NpI4Cl (I4/m) | r2SCAN+rVV10 | convex hull distance ΔE<sub>hull</sub>: 157 meV/atom | atomisation energy per atom: 3.03 eV atom⁻¹ | density: 5.28 g/cm³ | heat of formation with spin-orbit effects included: -1.044 eV atom⁻¹
strontium palladium oxide (Sr<sub>3</sub>Pd<sub>2</sub>O<sub>6</sub>) (C2/c) | r2SCAN | convex hull distance ΔE<sub>hull</sub>: 0.0 meV/atom | atomisation energy per atom: 4.81 eV atom⁻¹ | density: 6.12 g/cm³